Calculated properties

We ran r2SCAN+rVV10 on a freestanding (101)-oriented HfO<sub>2</sub> thin film 8 cation layers thick, cut from the ferroelectric orthorhombic Pca2_1 phase (polar direction c, 36 Å² surface cell with 2 F⁻ attached to the positive face and 2 O exchanged for F on the negative face) (remark: not checked against measurements; includes the effect of the field from its faces' net charge; it may have no barrier to the lower form; only metastable) and found that its excess stress per face along the cell's 5.01 Å edge (positive if tensile) is 0.78 N/m and its magnitude of the shear excess stress per face along the cell's 5.01 Å edge is 0.08 N/m.